optB88-vdW//rev-vdW-DF2 predicts that the loss of one H atom from adsorbed CH<sub>2</sub>C(O)CCO to the Ir(211) surface, leaving CHC(O)CCO* and H* (remark: the same calculation in rev-vdW-DF2 missed its lab check) has an activation energy (E<sub>a</sub>) relative to the adsorbed reactant state of 0.67 eV.

rev-vdW-DF2 predicts that H abstraction from N<sub>2</sub>H<sub>4</sub>* to give NH<sub>2</sub>NH* and H* on Ru(0001) bearing 1.3 PhEt per nm² (1.59 nm² cell, PhEt: ethylbenzene) (remark: this method missed its lab check on clean surfaces' barriers) has an activation energy (E<sub>a</sub>) relative to the adsorbed reactant state of 0.85 eV and an E<sub>a</sub>,rev (from separately adsorbed products) of 1.63 eV.

optB88-vdW//rev-vdW-DF2 gives (CH<sub>3</sub>)<sub>3</sub>CNH(a) → (CH<sub>3</sub>)<sub>3</sub>CN(a) + H(a) on the Si-terminated (112) face of the tetragonal polymorph of MoSi<sub>2</sub> (remark: the same calculation in rev-vdW-DF2 missed its lab check) an activation energy (E<sub>a</sub>) relative to the adsorbed reactant state of 1.50 eV.

optB88-vdW//rev-vdW-DF2 gives the reaction SiH2N(C(CH3)(NCH3))(CH3)* → SiHN(C(CH3)(NCH3))(CH3)* + H* on Ni(111) (remark: the same calculation in rev-vdW-DF2 missed its lab check) an activation energy (E<sub>a</sub>) relative to the adsorbed reactant state of 0.15 eV.

rev-vdW-DF2 gives the loss of one H atom from adsorbed HCOOH to the Mo(111) surface, leaving HCOO* and H* (remark: this method missed its lab check) an activation energy (E<sub>a</sub>) relative to the adsorbed reactant state of 0.50 eV and a TS energy vs. gas-phase reactant of -1.22 eV.

r2SCAN+rVV10//rev-vdW-DF2 predicts that the reaction Al(CH2CHCH2)(N(CH3)2)* → Al(N(CH3)2)* + CH2CHCH2* on Al/Co-terminated CoAl(110) (remark: the same calculation in rev-vdW-DF2 missed its lab check; the slab's lower magnetic state isn't used) has an activation energy (E<sub>a</sub>) relative to the adsorbed reactant state of 0.14 eV.

rev-vdW-DF2 predicts that the surface step AlH<sub>2</sub>(N(CH<sub>3</sub>)<sub>3</sub>)* → AlH<sub>2</sub>* + N(CH<sub>3</sub>)<sub>3</sub>* on the Al/Ni-terminated NiAl(110) surface (remark: this method missed its lab check) has an activation energy (E<sub>a</sub>) relative to the adsorbed reactant state of 0.71 eV.

optB88-vdW//rev-vdW-DF2 predicts that cleavage of hydrogen from surface-bound (CH<sub>3</sub>)<sub>3</sub>CNH, with (CH<sub>3</sub>)<sub>3</sub>CN and H both staying adsorbed, on Al<sub>3</sub>Ta(110) terminated by aluminum (remark: the same calculation in rev-vdW-DF2 missed its lab check) has an activation energy (E<sub>a</sub>) relative to the adsorbed reactant state of 1.25 eV.

optB88-vdW//rev-vdW-DF2 gives the reaction Al(CH3CH(CH2)CH3)(MeCp)* → Al(MeCp)* + CH3CH(CH2)CH3* on Al/Sc-terminated Al3Sc(111) (remark: the same calculation in rev-vdW-DF2 missed its lab check) an activation energy (E<sub>a</sub>) relative to the adsorbed reactant state of 0.75 eV.

rev-vdW-DF2 gives the Ta(NH<sub>3</sub>)I<sub>4</sub>*-to-Ta(NH<sub>2</sub>)(HI)I<sub>3</sub>* step on an ε-TaN(10-11) slab terminated by N atoms (remark: this method missed its lab check; only an estimate, as no saddle converged) an activation energy (E<sub>a</sub>) relative to the adsorbed reactant state of 1.98 eV.

rev-vdW-DF2 gives the decomposition of SiH<sub>2</sub>F<sub>2</sub>* into SiHF<sub>2</sub>* and H* over Si/Ti-terminated TiSi<sub>2</sub>(131) in the C54 phase (lattice constants ordered a < b < c) (remark: this method missed its lab check) an activation energy (E<sub>a</sub>) relative to the adsorbed reactant state of 0.02 eV and a TS energy vs. gas-phase reactant of -1.24 eV.

rev-vdW-DF2 gives the reaction Mo(N(CH3)2)4(NH2)* → Mo(N(CH3)2)4(NH)* + H* on Mo/N-terminated β-Mo2N(001) (remark: this method missed its lab check) an activation energy (E<sub>a</sub>) relative to the adsorbed reactant state of 1.12 eV.

r2SCAN+rVV10//rev-vdW-DF2 predicts that the bond-breaking step that turns adsorbed HfCl<sub>4</sub> into adsorbed HfCl<sub>3</sub> plus chlorine adatom on Hf/N-terminated HfN(100) (remark: the same calculation in rev-vdW-DF2 missed its lab check; the program warned about an electronic state) has an activation energy (E<sub>a</sub>) relative to the adsorbed reactant state of 1.17 eV and a TS energy vs. gas-phase reactant of -3.82 eV.

RPBE//rev-vdW-DF2 gives the reaction Al(CH3)Cl* → AlCl* + CH3* on Cu(111) an activation energy (E<sub>a</sub>) relative to the adsorbed reactant state of 0.87 eV.

optB88-vdW//rev-vdW-DF2 predicts that the reaction AlH(CH3)Cl* → AlHCl* + CH3* on Al/Rh-terminated RhAl(110) (remark: the same calculation in rev-vdW-DF2 missed its lab check) has an activation energy (E<sub>a</sub>) relative to the adsorbed reactant state of 0.69 eV and a TS energy vs. gas-phase reactant of -1.88 eV.

r2SCAN+rVV10//rev-vdW-DF2 gives cleavage of fluorine from surface-bound SiHF<sub>3</sub>, with SiHF<sub>2</sub> and F both staying adsorbed, on NiSi<sub>2</sub>(111) terminated by silicon (remark: the same calculation in rev-vdW-DF2 missed its lab check) an activation energy (E<sub>a</sub>) relative to the adsorbed reactant state of 1.11 eV and a TS energy vs. gas-phase reactant of 0.88 eV.

optB88-vdW//rev-vdW-DF2 gives the reaction SiCl2I* → SiClI* + Cl* on Si-terminated MnP-type RhSi(011) (axes b < a < c) (remark: the same calculation in rev-vdW-DF2 missed its lab check; the saddle has no imaginary mode on a rigid slab) an activation energy (E<sub>a</sub>) relative to the adsorbed reactant state of 0.06 eV.

optB88-vdW//rev-vdW-DF2 predicts that cleavage of iodine from surface-bound SiClI, with SiCl and I both staying adsorbed, on Mo<sub>3</sub>Si(110) terminated by silicon (remark: the same calculation in rev-vdW-DF2 missed its lab check) has an activation energy (E<sub>a</sub>) relative to the adsorbed reactant state of 0.16 eV.

r2SCAN+rVV10//rev-vdW-DF2 gives cleavage of chlorine from surface-bound SiCl<sub>4</sub>, with SiCl<sub>3</sub> and Cl both staying adsorbed, on CoSi<sub>2</sub>(111) terminated by silicon (remark: the same calculation in rev-vdW-DF2 missed its lab check) an activation energy (E<sub>a</sub>) relative to the adsorbed reactant state of 1.06 eV and a TS energy vs. gas-phase reactant of 0.64 eV.

RPBE//rev-vdW-DF2 gives the bond-breaking step that turns adsorbed SiHI into adsorbed SiH plus iodine adatom on Ni/Si-terminated NiSi(111) an activation energy (E<sub>a</sub>) relative to the adsorbed reactant state of 0.46 eV.

RPBE//rev-vdW-DF2 gives the reaction Pt(cod)* → Pt(cyclo[CH2CH2CHCHCH2CHCHCH])* + H* on Si-terminated PtSi(011) (axes b < a < c) (cod: 1,5-cyclooctadiene) an activation energy (E<sub>a</sub>) relative to the adsorbed reactant state of 1.61 eV.

optB88-vdW//rev-vdW-DF2 gives the bond-breaking step that turns adsorbed Ti(NH<sub>2</sub>)Cl<sub>2</sub> into adsorbed Ti(NH<sub>2</sub>)Cl plus chlorine adatom on N/Ti-terminated TiN(100) (remark: the same calculation in rev-vdW-DF2 missed its lab check) an activation energy (E<sub>a</sub>) relative to the adsorbed reactant state of 0.82 eV.

rev-vdW-DF2 predicts that AlF* dissociation to Al* and F* on the W(110) surface (remark: this method missed its lab check) has an activation energy (E<sub>a</sub>) relative to the adsorbed reactant state of 1.11 eV and a TS energy vs. gas-phase reactant of -1.54 eV.

RPBE//rev-vdW-DF2 predicts that the loss of one Cl atom from adsorbed SiCl<sub>2</sub> to the Rh(111) surface, leaving SiCl* and Cl*, at a silicon precoverage of 15.9 atoms per nm² (in-plane cell area 1.01 nm²) has an activation energy (E<sub>a</sub>) relative to the adsorbed reactant state of 0.46 eV, an E<sub>a</sub>,rev (from separately adsorbed products) of 0.24 eV, a TS energy vs. gas-phase reactant of -0.66 eV and a ΔE<sub>a</sub>,app (covered − clean), with gas-phase reference states of 1.71 eV.